Simulation summary

Crystal & Space group & Case & Theory & Remark & Activation energy of diffusion with equilibrium vacancies (Zr-rich) [eV] & Activation energy of diffusion with equilibrium vacancies (B-rich) [eV] \\
\hline
ZrB2 & P6/mmm & Hf migration by the vacancy mechanism, on Zr's site, paired with a vacancy of Zr, rich limits set by the pure elements or spontaneous vacancies, ignoring other compounds & RPBE on r2SCAN geometries & the same calculation in r2SCAN missed its lab check; may not be converged with the cell's size; diffusion in real samples may be far faster & 10.98 & 7.99 \\